Relaxed structures from a DFT study of Cr on Si's site at the C core of the basal 30° Shockley partial in SiC (P63mc)

They can include metastable forms and reference structures, such as a clean host or a free molecule. Learned potentials proposed many of the starting structures, and made any amorphous part.

The defect in the dipole's cell (C448CrSi447, charge -2, net moment 4 μB), relaxed in r2SCAN:
896
Lattice="19.1785 -20.1684 -0.681 18.2296 20.1684 0.7312 0 0 12.3107" pbc="T T T"
Si 20.817 -2.199 0.128
C 15.397 -0.337 0.072
C 17.267 -17.957 0.193
Si 20.833 -17.331 0.198
C 20.899 -5.354 0.24
Si 19.105 -4.728 0.227
C 19.057 -2.836 0.154
C 24.435 -2.799 0.182
Si 15.485 -2.222 0.191
Si 26.209 -2.136 0.194
C 15.55 -15.435 0.287
C 20.883 -15.44 0.251
Si 19.112 -14.809 0.262
C 19.139 -12.913 0.293
C 24.499 -12.923 0.314
Si 15.584 -12.289 0.327
Si 20.925 -12.289 0.293
C 15.593 -10.407 0.327
C 20.932 -10.397 0.303
Si 17.37 -9.773 0.303
Si 22.714 -9.762 0.323
C 17.365 -7.884 0.285
C 22.707 -7.86 0.316
Si 15.585 -7.264 0.3
Si 20.919 -7.243 0.283
C 15.569 -5.387 0.274
Si 13.786 -4.766 0.323
Si 24.474 -4.695 0.276
C 13.754 -2.898 0.297
C 13.805 -12.905 0.367
C 10.256 -10.393 0.432
C 26.287 -10.401 0.382
Si 12.037 -9.775 0.38
Si 28.071 -9.769 0.447
C 12.034 -7.898 0.362
Si 10.253 -7.286 0.427
Si 26.286 -7.211 0.39
C 10.248 -5.423 0.44
C 26.282 -5.298 0.357
Si 10.248 -2.337 0.395
C 28.067 -7.853 0.475
Si 8.478 -4.786 0.511
Si 29.896 -4.699 0.542
C 31.674 -5.35 0.596
C 8.477 -2.917 0.56
C 29.941 -2.801 0.603
Si 8.646 0.237 0.648
C 3.217 -2.844 0.674
Si 4.999 -2.216 0.663
Si 31.755 -2.191 0.69
C 5.055 -0.323 0.77
C 31.88 -0.297 0.838
Si 3.318 0.316 0.789
Si 35.421 0.322 0.84
Si 30.143 0.345 0.911
C 3.418 2.207 0.877
Si 7.049 2.787 0.938
C 8.838 2.115 0.991
C 30.202 2.242 1.026
Si 33.739 2.845 0.963
C 7.085 4.689 0.996
Si 5.303 5.339 0.965
Si 7.112 7.859 1.038
Si 28.48 2.972 1.142
Si 10.695 5.288 1.11
Si 32.017 5.374 1.071
C 10.688 7.212 1.118
C 12.493 4.675 1.238
C 28.49 4.827 1.164
Si 26.709 5.421 1.24
C 26.707 7.297 1.233
Si 12.471 7.847 1.195
Si 28.487 7.905 1.175
C 12.464 9.754 1.21
Si 24.927 10.401 1.232
C 24.929 12.28 1.231
Si 12.473 12.922 1.246
C 24.999 2.253 1.313
Si 12.511 2.764 1.316
C 17.864 4.724 1.347
C 23.182 4.753 1.319
Si 16.07 5.34 1.31
Si 21.402 5.372 1.337
C 16.051 7.243 1.273
C 21.384 7.264 1.306
Si 17.825 7.872 1.297
Si 23.152 7.897 1.284
C 17.818 9.764 1.289
C 23.149 9.776 1.268
Si 14.247 10.387 1.257
Si 19.596 10.398 1.292
C 14.253 12.291 1.28
C 19.604 12.292 1.302
Si 17.828 12.915 1.309
Si 23.161 12.911 1.276
C 17.853 14.805 1.342
C 23.175 14.792 1.31
Si 16.083 15.438 1.34
Si 21.413 15.434 1.344
Si 25.074 0.353 1.434
C 14.336 2.181 1.403
C 19.707 2.215 1.419
Si 17.911 2.832 1.412
Si 23.223 2.865 1.368
C 16.132 17.334 1.402
Si 17.924 17.965 1.421
C 23.347 -0.297 1.521
Si 19.806 0.319 1.526
C 18 19.86 1.5
C 18.066 -0.323 1.563
Si 14.444 0.284 1.58
C 19.926 -17.958 1.723
Si 18.165 -17.328 1.741
C 16.402 -2.852 1.729
C 21.734 -2.823 1.69
Si 18.151 -2.21 1.68
Si 23.502 -2.181 1.685
C 12.666 -0.363 1.692
C 18.213 -15.439 1.795
Si 16.445 -14.806 1.826
Si 21.792 -14.815 1.799
C 21.817 -12.915 1.83
Si 18.251 -12.29 1.837
C 18.26 -10.403 1.841
Si 20.039 -9.767 1.839
C 14.697 -7.888 1.85
C 20.032 -7.872 1.824
Si 18.248 -7.253 1.816
C 18.23 -5.368 1.779
C 23.584 -5.334 1.817
Si 16.442 -4.74 1.792
Si 21.783 -4.717 1.773
C 27.208 -2.72 1.814
Si 12.834 -2.24 1.813
C 16.47 -12.914 1.857
Si 12.923 -12.275 1.917
Si 23.606 -12.294 1.851
C 12.928 -10.401 1.91
C 23.609 -10.394 1.868
Si 14.703 -9.773 1.87
Si 25.394 -9.76 1.912
C 25.388 -7.846 1.918
Si 12.914 -7.271 1.89
Si 23.598 -7.229 1.86
C 12.898 -5.396 1.878
Si 27.192 -4.654 1.902
Si 9.364 -9.774 1.981
C 9.362 -7.903 1.972
Si 7.59 -7.275 2.032
Si 28.966 -7.224 2.031
C 28.977 -5.316 2.05
Si 11.119 -4.767 1.962
C 11.076 -2.86 1.988
C 7.596 -5.405 2.061
Si 5.84 -4.747 2.116
Si 7.662 -2.258 2.139
Si 29.052 -2.159 2.143
Si 32.583 -4.722 2.159
C 5.871 -2.856 2.179
C 32.633 -2.825 2.228
Si 2.349 -2.206 2.224
C 7.796 -0.367 2.237
Si 34.433 -2.201 2.268
C 2.412 -0.312 2.305
Si 0.664 0.32 2.323
Si 6.015 0.289 2.298
Si 27.636 0.551 2.346
C 34.52 -0.306 2.368
Si 32.763 0.33 2.404
C 6.117 2.179 2.448
Si 4.342 2.821 2.433
C 29.274 -0.293 2.455
C 32.844 2.219 2.497
C 4.391 4.716 2.489
Si 9.779 2.72 2.611
Si 31.092 2.861 2.567
C 9.789 4.647 2.619
C 31.124 4.749 2.616
Si 8.001 5.307 2.557
C 8.006 7.224 2.583
Si 9.793 7.847 2.647
C 27.62 2.369 2.705
Si 29.369 5.419 2.695
C 13.374 7.23 2.748
C 29.376 7.294 2.706
C 9.786 9.757 2.675
Si 11.569 10.392 2.74
Si 25.851 2.918 2.823
C 25.827 4.791 2.797
Si 13.39 5.32 2.778
Si 24.052 5.397 2.843
C 18.721 7.255 2.843
C 24.042 7.282 2.82
Si 15.152 7.861 2.8
Si 20.492 7.883 2.842
Si 25.816 7.904 2.779
C 15.144 9.758 2.801
C 20.486 9.77 2.829
C 25.814 9.776 2.763
Si 16.924 10.392 2.826
Si 22.262 10.404 2.812
C 11.569 12.302 2.769
C 16.932 12.291 2.842
C 22.268 12.291 2.817
Si 15.153 12.914 2.829
Si 20.497 12.916 2.843
C 11.604 2.131 2.871
C 22.359 2.23 2.925
Si 15.232 2.815 2.929
Si 20.575 2.847 2.944
C 15.19 4.711 2.851
C 20.527 4.736 2.887
Si 18.742 5.358 2.88
C 15.179 14.808 2.863
C 20.517 14.802 2.876
Si 18.751 15.437 2.892
C 26.056 -0.246 2.988
Si 22.448 0.336 3.04
C 17.04 2.204 2.962
C 18.794 17.33 2.951
C 15.414 -0.339 3.114
C 20.708 -0.312 3.084
Si 17.152 0.306 3.075
C 19.058 -2.836 3.233
Si 20.817 -2.198 3.208
C 17.267 -17.956 3.271
Si 20.835 -17.332 3.273
C 20.885 -15.441 3.328
Si 19.113 -14.809 3.339
C 15.568 -5.382 3.348
C 20.899 -5.354 3.319
Si 19.106 -4.728 3.306
C 13.752 -2.876 3.339
C 24.451 -2.786 3.259
Si 15.495 -2.224 3.254
Si 26.237 -2.117 3.278
Si 11.799 0.244 3.276
C 15.551 -15.435 3.364
C 13.806 -12.905 3.445
C 19.14 -12.914 3.37
C 24.498 -12.921 3.392
Si 15.585 -12.289 3.404
Si 20.925 -12.29 3.37
C 15.593 -10.407 3.403
C 20.932 -10.398 3.38
Si 17.369 -9.772 3.381
Si 22.714 -9.763 3.401
C 12.033 -7.899 3.44
C 17.364 -7.882 3.361
C 22.707 -7.861 3.394
Si 15.583 -7.261 3.378
Si 20.919 -7.244 3.361
C 26.284 -5.298 3.433
Si 13.785 -4.759 3.39
Si 24.48 -4.689 3.353
C 10.256 -10.392 3.511
C 26.287 -10.4 3.459
Si 12.036 -9.775 3.457
Si 28.071 -9.768 3.524
Si 10.254 -7.286 3.497
Si 26.286 -7.21 3.466
C 10.249 -5.422 3.51
C 28.067 -7.853 3.551
Si 8.48 -4.788 3.599
Si 29.895 -4.7 3.625
Si 10.237 -2.318 3.619
C 31.673 -5.35 3.674
C 8.476 -2.918 3.665
C 3.219 -2.843 3.747
C 29.937 -2.803 3.693
Si 5.002 -2.218 3.735
Si 31.749 -2.187 3.775
C 5.075 -0.324 3.813
Si 3.328 0.314 3.847
C 31.86 -0.293 3.934
Si 8.594 0.26 3.864
Si 35.423 0.322 3.919
Si 30.102 0.353 4.006
C 3.422 2.204 3.951
Si 7.038 2.802 4.024
Si 33.739 2.846 4.04
Si 5.3 5.342 4.043
C 8.81 2.14 4.082
C 30.204 2.24 4.11
C 7.08 4.698 4.074
Si 32.018 5.374 4.149
Si 7.112 7.86 4.117
C 10.222 -0.507 4.159
Si 28.474 2.928 4.229
C 28.485 4.802 4.246
Si 10.699 5.295 4.188
C 10.69 7.216 4.194
C 12.503 4.692 4.309
Si 26.711 5.415 4.319
C 26.708 7.294 4.311
Si 12.473 7.852 4.272
Si 28.486 7.907 4.254
C 12.464 9.757 4.286
C 23.149 9.776 4.345
Si 14.248 10.388 4.334
Si 24.927 10.401 4.31
C 24.929 12.281 4.309
Si 12.473 12.922 4.323
C 24.999 2.262 4.388
Si 12.534 2.791 4.4
Si 23.223 2.866 4.443
C 17.865 4.725 4.425
C 23.181 4.754 4.396
Si 16.072 5.345 4.391
Si 21.401 5.372 4.415
C 16.052 7.246 4.351
C 21.383 7.265 4.384
Si 17.825 7.873 4.375
Si 23.152 7.897 4.361
C 17.818 9.765 4.367
Si 19.596 10.399 4.37
C 14.254 12.292 4.358
C 19.604 12.293 4.381
Si 17.829 12.915 4.387
Si 23.161 12.911 4.353
C 17.854 14.805 4.42
C 23.175 14.793 4.384
Si 16.083 15.438 4.418
Si 21.413 15.434 4.42
Si 25.113 0.37 4.495
C 14.361 2.191 4.474
C 19.708 2.216 4.497
Si 17.913 2.833 4.492
C 16.133 17.334 4.48
Si 17.924 17.965 4.5
C 18.06 -0.321 4.638
C 23.366 -0.288 4.583
Si 14.543 0.291 4.644
Si 19.803 0.319 4.603
C 18 19.859 4.581
C 12.853 -0.367 4.713
C 19.931 -17.959 4.801
Si 18.167 -17.33 4.819
Si 21.785 -4.715 4.85
C 16.394 -2.847 4.805
C 21.738 -2.819 4.766
Si 18.147 -2.208 4.757
Si 23.506 -2.173 4.758
C 18.214 -15.44 4.873
Si 16.446 -14.806 4.904
Si 21.789 -14.811 4.877
C 16.47 -12.913 4.935
C 21.815 -12.912 4.907
Si 18.251 -12.29 4.914
Si 23.606 -12.293 4.929
C 18.26 -10.403 4.919
C 23.609 -10.394 4.946
Si 14.707 -9.777 4.947
Si 20.039 -9.768 4.916
C 14.707 -7.897 4.927
C 20.031 -7.872 4.902
Si 18.247 -7.252 4.894
Si 23.599 -7.229 4.935
C 18.227 -5.366 4.857
C 23.585 -5.333 4.892
Si 16.438 -4.736 4.871
C 27.199 -2.73 4.896
Si 12.884 -2.254 4.886
Si 12.924 -12.274 4.994
C 12.929 -10.399 4.989
Si 25.394 -9.758 4.989
C 25.389 -7.844 4.995
Si 12.93 -7.284 4.966
C 12.93 -5.424 4.951
Si 11.158 -4.83 5.034
Si 27.19 -4.657 4.98
C 11.174 -3.005 5.044
Si 9.366 -9.768 5.06
C 9.366 -7.891 5.052
Si 7.59 -7.273 5.111
Si 28.966 -7.225 5.109
C 7.593 -5.404 5.14
C 28.974 -5.32 5.128
Si 5.834 -4.751 5.195
Si 32.584 -4.724 5.236
Si 7.612 -2.243 5.221
Si 29.023 -2.147 5.222
C 5.847 -2.867 5.257
C 32.637 -2.828 5.304
Si 2.357 -2.206 5.303
Si 34.435 -2.201 5.345
C 7.623 -0.354 5.327
C 2.435 -0.312 5.381
C 34.526 -0.306 5.443
Si 0.676 0.318 5.4
Si 5.938 0.305 5.387
C 29.162 -0.262 5.516
Si 32.774 0.331 5.473
C 6.096 2.192 5.527
Si 4.334 2.831 5.512
C 32.847 2.22 5.574
Si 31.096 2.864 5.641
C 4.385 4.723 5.566
Si 8.004 5.309 5.636
Si 9.805 2.737 5.681
C 9.795 4.659 5.694
C 31.126 4.751 5.693
C 8.006 7.227 5.661
Si 9.793 7.849 5.726
C 27.591 2.373 5.778
Si 29.371 5.421 5.765
C 13.375 7.24 5.824
C 29.377 7.295 5.781
C 9.786 9.76 5.752
C 25.816 9.779 5.84
Si 11.569 10.392 5.818
C 11.57 12.302 5.847
C 10.263 -0.501 5.902
C 11.642 2.16 5.918
Si 25.836 2.929 5.898
C 15.191 4.718 5.93
C 25.821 4.798 5.877
Si 13.391 5.334 5.86
Si 24.049 5.401 5.921
C 18.721 7.255 5.921
C 24.041 7.284 5.898
Si 15.152 7.865 5.878
Si 20.491 7.884 5.921
Si 25.817 7.905 5.856
C 15.145 9.761 5.879
C 20.486 9.771 5.907
Si 16.925 10.393 5.904
Si 22.262 10.404 5.89
C 16.933 12.291 5.92
C 22.269 12.292 5.895
Si 15.154 12.914 5.907
Si 20.497 12.917 5.921
C 15.18 14.807 5.94
C 25.949 -0.284 6.045
C 17.043 2.209 6.042
C 22.362 2.23 6.003
Si 15.232 2.822 6.014
Si 20.576 2.846 6.023
C 20.528 4.736 5.965
Si 18.741 5.358 5.959
C 20.519 14.803 5.954
Si 18.753 15.437 5.97
C 18.798 17.332 6.029
Si 22.458 0.336 6.11
Si 27.59 0.555 6.141
C 15.436 -0.327 6.207
C 20.712 -0.311 6.16
Si 11.91 0.266 6.195
Si 17.16 0.311 6.165
C 17.268 -17.957 6.349
C 19.057 -2.834 6.31
C 24.434 -2.799 6.338
Si 15.496 -2.212 6.341
Si 20.818 -2.198 6.284
Si 20.836 -17.332 6.354
C 15.551 -15.435 6.443
C 20.885 -15.441 6.406
Si 19.113 -14.809 6.417
C 19.14 -12.914 6.448
Si 20.925 -12.29 6.448
C 17.364 -7.882 6.44
Si 20.919 -7.243 6.438
C 15.567 -5.381 6.427
C 20.9 -5.353 6.396
Si 19.105 -4.727 6.383
Si 24.474 -4.695 6.432
C 13.756 -2.873 6.428
Si 26.209 -2.136 6.35
C 13.805 -12.905 6.522
C 24.498 -12.922 6.469
Si 15.585 -12.288 6.483
C 15.593 -10.405 6.483
C 20.932 -10.398 6.458
C 26.286 -10.397 6.536
Si 12.037 -9.772 6.536
Si 17.369 -9.772 6.459
Si 22.714 -9.761 6.478
C 12.033 -7.894 6.518
C 22.707 -7.859 6.471
Si 15.583 -7.259 6.456
Si 26.285 -7.21 6.545
C 26.282 -5.298 6.512
Si 13.786 -4.749 6.47
Si 10.266 -2.294 6.52
C 10.257 -10.392 6.588
Si 28.071 -9.767 6.603
C 28.067 -7.853 6.63
Si 10.256 -7.275 6.584
C 10.255 -5.406 6.595
Si 8.487 -4.774 6.666
Si 29.896 -4.699 6.698
C 8.496 -2.899 6.711
C 31.674 -5.35 6.751
C 3.222 -2.842 6.83
C 29.941 -2.801 6.758
Si 5.007 -2.216 6.821
Si 31.754 -2.192 6.846
Si 8.699 0.258 6.781
C 5.079 -0.324 6.922
Si 3.332 0.314 6.943
C 31.879 -0.297 6.993
Si 35.421 0.321 6.996
C 3.423 2.205 7.032
Si 30.143 0.345 7.066
C 8.837 2.132 7.134
Si 7.055 2.791 7.091
Si 33.739 2.845 7.118
Si 5.303 5.34 7.12
C 30.201 2.242 7.181
C 7.083 4.694 7.15
Si 32.017 5.374 7.227
Si 7.109 7.864 7.194
Si 28.48 2.972 7.297
C 28.49 4.827 7.319
Si 10.694 5.3 7.272
C 10.687 7.222 7.272
Si 28.487 7.906 7.331
C 12.501 4.713 7.38
Si 26.709 5.421 7.396
C 16.051 7.246 7.43
C 26.708 7.297 7.389
Si 12.472 7.851 7.352
Si 23.152 7.897 7.439
C 12.465 9.757 7.365
C 17.818 9.765 7.445
C 23.149 9.776 7.424
Si 14.248 10.388 7.413
Si 19.596 10.399 7.448
Si 24.927 10.402 7.388
C 14.254 12.292 7.436
C 24.929 12.281 7.387
Si 12.473 12.922 7.401
Si 23.161 12.912 7.432
C 14.346 2.202 7.549
C 24.999 2.253 7.469
Si 12.508 2.805 7.478
Si 23.222 2.865 7.524
C 17.864 4.726 7.505
C 23.182 4.753 7.475
Si 16.07 5.344 7.472
Si 21.401 5.372 7.493
C 21.383 7.265 7.462
Si 17.824 7.873 7.454
C 19.604 12.293 7.458
Si 17.829 12.915 7.465
C 17.853 14.805 7.498
C 23.176 14.794 7.466
Si 16.083 15.438 7.495
Si 21.414 15.434 7.5
Si 25.073 0.353 7.59
C 19.708 2.216 7.576
Si 17.912 2.833 7.572
C 16.132 17.334 7.558
Si 17.924 17.965 7.577
C 12.779 -0.347 7.716
C 18.065 -0.321 7.722
C 23.345 -0.297 7.678
Si 14.467 0.299 7.712
Si 19.805 0.32 7.684
C 18 19.859 7.656
C 21.733 -2.822 7.847
Si 18.148 -2.208 7.836
Si 23.501 -2.181 7.841
C 19.928 -17.958 7.878
Si 18.167 -17.329 7.896
C 18.229 -5.366 7.934
Si 16.441 -4.736 7.947
Si 21.782 -4.717 7.929
C 16.399 -2.848 7.883
C 18.213 -15.439 7.95
Si 16.446 -14.806 7.981
Si 21.793 -14.816 7.954
C 16.47 -12.914 8.012
C 21.817 -12.915 7.985
Si 18.252 -12.29 7.992
Si 23.606 -12.292 8.006
C 18.26 -10.403 7.996
C 23.609 -10.393 8.023
Si 14.702 -9.769 8.025
Si 20.039 -9.767 7.994
C 14.695 -7.882 8.004
C 20.032 -7.872 7.979
Si 12.913 -7.258 8.043
Si 18.248 -7.251 7.972
Si 23.598 -7.229 8.015
C 12.896 -5.378 8.027
C 23.583 -5.333 7.973
C 27.208 -2.72 7.97
Si 12.847 -2.178 7.966
Si 12.924 -12.274 8.072
C 12.928 -10.399 8.065
Si 9.365 -9.771 8.135
Si 25.394 -9.758 8.067
C 9.363 -7.898 8.126
C 25.388 -7.845 8.074
Si 11.121 -4.727 8.119
Si 27.192 -4.654 8.057
C 11.079 -2.796 8.138
Si 7.592 -7.27 8.185
Si 28.966 -7.224 8.187
C 7.601 -5.399 8.212
C 28.977 -5.316 8.205
Si 5.846 -4.743 8.272
Si 32.582 -4.723 8.315
C 5.882 -2.852 8.333
Si 7.682 -2.249 8.298
Si 29.052 -2.159 8.299
C 32.633 -2.825 8.383
Si 2.352 -2.206 8.379
Si 34.433 -2.201 8.424
C 7.843 -0.36 8.388
C 2.418 -0.312 8.457
C 34.52 -0.306 8.523
Si 0.668 0.32 8.476
Si 6.043 0.291 8.454
Si 27.635 0.55 8.502
C 29.274 -0.293 8.61
Si 32.762 0.33 8.559
C 6.124 2.181 8.601
Si 4.348 2.82 8.588
C 4.391 4.716 8.644
C 32.844 2.219 8.652
Si 31.092 2.861 8.722
Si 7.995 5.322 8.713
C 7.998 7.237 8.738
Si 9.79 2.735 8.754
C 9.766 4.675 8.772
C 31.124 4.749 8.771
Si 9.79 7.849 8.804
C 9.786 9.76 8.831
C 27.62 2.369 8.86
Si 13.385 5.322 8.939
Si 29.369 5.419 8.851
C 13.373 7.234 8.906
C 29.376 7.295 8.861
Si 25.817 7.905 8.934
C 25.816 9.777 8.918
Si 11.569 10.391 8.896
C 11.57 12.302 8.925
C 11.568 2.252 8.956
Si 25.851 2.918 8.979
C 15.187 4.712 9.01
C 20.526 4.736 9.043
C 25.827 4.791 8.953
Si 18.74 5.358 9.037
Si 24.053 5.397 8.998
C 18.72 7.255 9
C 24.043 7.282 8.976
Si 15.15 7.862 8.958
Si 20.491 7.884 8.998
C 15.144 9.759 8.957
C 20.486 9.77 8.985
Si 16.924 10.393 8.982
Si 22.262 10.404 8.967
C 16.932 12.291 8.998
C 22.268 12.291 8.972
Si 15.153 12.914 8.985
Si 20.497 12.916 8.998
C 15.179 14.808 9.018
C 20.518 14.803 9.031
Si 18.752 15.437 9.047
C 26.056 -0.246 9.144
C 17.036 2.204 9.119
C 22.357 2.23 9.082
Si 15.222 2.811 9.087
Si 20.573 2.846 9.102
C 18.796 17.331 9.105
C 20.703 -0.311 9.243
Si 17.139 0.306 9.236
Si 22.445 0.335 9.198
C 15.405 -0.339 9.27
C 17.268 -17.957 9.426
Si 20.837 -17.332 9.428
C 19.054 -2.835 9.39
C 24.451 -2.786 9.414
Si 15.485 -2.22 9.41
Si 20.813 -2.198 9.365
Si 26.237 -2.117 9.434
Cr 11.66 0.21 9.38
C 15.551 -15.435 9.519
C 20.885 -15.441 9.483
Si 19.113 -14.809 9.494
C 19.14 -12.914 9.525
C 24.495 -12.918 9.548
Si 20.925 -12.289 9.525
C 20.932 -10.398 9.535
Si 17.369 -9.772 9.535
C 17.364 -7.882 9.516
C 22.706 -7.861 9.55
Si 15.583 -7.259 9.533
Si 20.918 -7.243 9.517
C 15.567 -5.381 9.502
C 20.898 -5.354 9.475
Si 13.784 -4.749 9.541
Si 19.104 -4.728 9.462
Si 24.48 -4.689 9.509
C 13.748 -2.875 9.491
C 13.806 -12.905 9.599
Si 15.585 -12.288 9.558
C 15.593 -10.406 9.557
C 26.286 -10.398 9.616
Si 12.037 -9.772 9.611
Si 22.714 -9.762 9.556
C 12.034 -7.894 9.593
Si 10.255 -7.278 9.648
Si 26.286 -7.21 9.622
C 26.284 -5.298 9.588
C 10.257 -10.391 9.665
Si 28.071 -9.768 9.68
C 28.067 -7.853 9.707
C 10.252 -5.413 9.659
C 31.673 -5.35 9.829
Si 8.483 -4.779 9.753
Si 29.895 -4.7 9.78
C 8.479 -2.917 9.823
C 29.937 -2.803 9.848
Si 10.239 -2.266 9.824
C 3.222 -2.842 9.901
Si 5.007 -2.215 9.889
Si 31.749 -2.187 9.93
C 5.079 -0.322 9.963
Si 3.331 0.315 9.998
C 31.86 -0.293 10.089
Si 8.608 0.273 10.055
Si 35.423 0.322 10.073
C 3.424 2.205 10.106
Si 30.103 0.353 10.161
C 8.804 2.156 10.235
Si 7.039 2.808 10.18
Si 33.739 2.846 10.195
C 7.074 4.705 10.23
Si 5.299 5.345 10.199
C 30.204 2.24 10.265
Si 10.694 5.289 10.338
Si 32.018 5.374 10.303
Si 7.109 7.863 10.272
Si 28.474 2.928 10.384
C 28.485 4.802 10.401
C 10.687 7.215 10.35
Si 12.47 7.847 10.43
Si 28.487 7.908 10.408
C 12.464 9.755 10.444
C 24.999 2.262 10.543
Si 12.498 2.75 10.509
C 12.496 4.683 10.467
Si 16.067 5.34 10.548
Si 26.711 5.416 10.474
C 16.05 7.243 10.508
C 21.384 7.265 10.539
C 26.709 7.294 10.466
Si 17.824 7.872 10.532
Si 23.152 7.898 10.516
C 17.817 9.764 10.523
C 23.15 9.777 10.501
Si 14.247 10.387 10.49
Si 19.596 10.398 10.525
Si 24.927 10.403 10.464
C 14.253 12.291 10.513
C 19.604 12.292 10.536
C 24.93 12.282 10.462
Si 12.473 12.922 10.479
Si 17.828 12.915 10.543
Si 23.161 12.913 10.507
C 23.176 14.794 10.538
C 10.135 -0.533 10.551
C 14.338 2.172 10.624
Si 17.907 2.83 10.649
Si 23.223 2.866 10.598
C 17.862 4.723 10.582
C 23.182 4.754 10.552
Si 21.402 5.372 10.57
C 17.854 14.805 10.575
Si 16.083 15.438 10.573
Si 21.414 15.435 10.574
C 16.133 17.333 10.635
C 23.366 -0.288 10.738
Si 25.113 0.37 10.651
C 19.704 2.215 10.655
Si 17.924 17.965 10.654
C 18.001 19.859 10.734
C 18.045 -0.322 10.802
Si 14.479 0.263 10.788
Si 19.793 0.318 10.763
C 21.737 -2.82 10.921
Si 18.14 -2.209 10.915
Si 23.506 -2.173 10.913
C 19.93 -17.959 10.955
Si 18.167 -17.33 10.974
C 18.213 -15.44 11.028
Si 21.788 -14.81 11.033
Si 18.246 -7.252 11.05
C 18.225 -5.366 11.013
C 23.585 -5.334 11.047
Si 16.435 -4.737 11.026
Si 21.785 -4.716 11.005
C 16.387 -2.847 10.964
C 12.845 -0.463 10.964
Si 16.446 -14.806 11.059
C 16.47 -12.913 11.09
C 21.814 -12.911 11.063
Si 12.924 -12.274 11.149
Si 18.251 -12.29 11.069
Si 23.605 -12.293 11.085
C 12.929 -10.399 11.142
C 18.26 -10.403 11.074
C 23.609 -10.393 11.102
Si 14.707 -9.777 11.102
Si 20.038 -9.768 11.072
Si 25.394 -9.758 11.145
C 14.707 -7.898 11.082
C 20.031 -7.872 11.057
Si 12.931 -7.284 11.12
Si 23.598 -7.229 11.091
C 12.931 -5.425 11.106
Si 27.19 -4.657 11.136
C 27.199 -2.73 11.051
Si 12.878 -2.276 11.059
Si 9.366 -9.768 11.213
C 9.366 -7.892 11.203
C 25.389 -7.844 11.151
Si 11.154 -4.836 11.192
C 11.166 -3.022 11.224
Si 7.59 -7.274 11.264
Si 28.966 -7.226 11.265
C 7.591 -5.407 11.292
C 28.974 -5.32 11.284
Si 5.834 -4.749 11.349
Si 32.584 -4.724 11.391
C 5.844 -2.866 11.414
Si 7.61 -2.235 11.374
Si 29.023 -2.147 11.378
C 32.638 -2.828 11.459
Si 2.357 -2.206 11.456
Si 34.435 -2.201 11.5
C 2.433 -0.311 11.533
C 7.584 -0.345 11.501
Si 5.915 0.312 11.547
C 34.526 -0.306 11.598
Si 0.674 0.319 11.553
Si 32.774 0.331 11.628
C 29.163 -0.262 11.671
C 6.091 2.199 11.683
C 32.847 2.22 11.729
Si 4.331 2.835 11.668
C 4.382 4.726 11.723
Si 9.795 2.726 11.828
Si 31.096 2.864 11.796
C 31.126 4.751 11.848
Si 8.003 5.307 11.788
C 8.005 7.225 11.816
C 27.591 2.373 11.933
C 9.792 4.651 11.851
Si 29.371 5.421 11.92
C 29.377 7.296 11.935
Si 9.793 7.846 11.88
C 9.786 9.758 11.909
C 25.821 4.798 12.032
Si 13.382 5.311 12.012
C 13.372 7.226 11.985
Si 15.149 7.859 12.035
Si 25.817 7.906 12.011
C 15.143 9.757 12.035
C 25.816 9.779 11.995
Si 11.569 10.39 11.973
Si 22.262 10.404 12.044
C 11.569 12.301 12.002
C 22.269 12.293 12.049
C 11.623 2.13 12.076
Si 25.837 2.929 12.053
C 15.184 4.704 12.087
C 20.528 4.736 12.12
Si 18.741 5.357 12.113
Si 24.05 5.401 12.075
C 18.721 7.254 12.076
C 24.042 7.284 12.053
Si 20.492 7.883 12.076
C 20.486 9.77 12.062
Si 16.924 10.391 12.059
C 16.932 12.29 12.076
Si 15.153 12.913 12.062
Si 20.498 12.917 12.076
C 15.18 14.807 12.096
C 20.519 14.803 12.108
Si 18.753 15.437 12.124
C 10.2 -0.547 12.19
C 25.95 -0.284 12.199
C 17.031 2.203 12.199
C 22.361 2.23 12.158
Si 15.215 2.803 12.157
Si 20.575 2.845 12.178
C 18.798 17.332 12.183
C 20.712 -0.312 12.314
Si 11.847 0.223 12.329
Si 17.135 0.305 12.329
Si 22.457 0.335 12.264
Si 27.591 0.555 12.296
